Calculated properties

the second transition state in the aqueous cleavage of the Ge-Si bond of GeH-Si at a corner of a ten-atom cage cut from silicon and capped with H, as on a (111) face, with Si elsewhere (a cluster model of SiGe) by OH⁻ (3 further explicit waters, etchant at 1 mol/L, direct path with no adduct; at this point: H transfer) was studied in B3LYP-D4/C-PCM, where its Ge-Si distance (bond to the leaving group) equals 4.165 Å and its magnitude of the imaginary frequency equals 1545 cm-1.
the second transition state for hydrolysis of the Ge–Si bond in the SiGe cluster model GeH(GeH3)2-SiH3 in water (3 further explicit waters, in pure water, direct path with no adduct; at this point: 2 H transfers) was studied in B3LYP-D4/C-PCM, where its Ge-Si distance (bond to the leaving group) equals 4.800 Å and its magnitude of the imaginary frequency equals 804 cm-1.
the intermediate in the aqueous oxidation of the Ge-Si bond of Ge(GeH3)2(OH)-SiH3 (a cluster model of SiGe) by peracetic acid (3 further explicit waters, etchant at 1 mol/L, multistep oxidation; at this point: with the bond whole) was studied in B3LYP-D4/C-PCM, where its Ge-Si distance (bond to the leaving group) equals 2.417 Å.
Within B3LYP-D4/C-PCM, the second transition state for hydrolysis of the Ge–Si bond in the SiGe cluster model GeH(OH)2-SiH3 in water (3 further explicit waters, in pure water, direct path with no adduct; at this point: 2 H transfers) is found to have a Ge-Si distance (bond to the leaving group) of 4.155 Å and a magnitude of the imaginary frequency of 785 cm-1.
Within B3LYP-D4/C-PCM, the first transition state in the aqueous oxidation of the Ge-Si bond of Ge(GeH3)(SiH3)(OH)-SiH3 (a cluster model of SiGe) by H2O2 (3 further explicit waters, etchant at 1 mol/L, multistep oxidation; at this point: Si-O forms and 2 H transfers) is found to have a Ge-Si distance (bond to the leaving group) of 2.409 Å and a magnitude of the imaginary frequency of 668 cm-1.
Within B3LYP-D4/C-PCM, the first intermediate in the aqueous cleavage of the Ge-Si bond of GeH(SiH3)F-SiH3 (a cluster model of SiGe) by water (3 further explicit waters, in pure water, associative path; at this point: adduct) is found to have a Ge-Si distance (bond to the leaving group) of 2.394 Å, a Ge-O distance (new bond) of 2.505 Å and an angle between the new bond and the bond to the leaving group of 84 degrees.
Within B3LYP-D4/C-PCM, the first-formed intermediate in the aqueous reaction of HF2⁻ with the SiGe model cluster GeF3-SiH3 that breaks the germanium–silicon bond (3 further explicit waters, etchant at 1 mol/L, associative path; at this point: adduct) is found to have a Ge-Si distance (bond to the leaving group) of 2.397 Å.
Within B3LYP-D4/C-PCM, the intermediate in the aqueous oxidation of the Ge-Si bond of GeH(OH)2-SiH3 (a cluster model of SiGe) by HO2⁻ (3 further explicit waters, etchant at 1 mol/L, multistep oxidation; at this point: with the bond whole) is found to have a Ge-Si distance (bond to the leaving group) of 2.418 Å.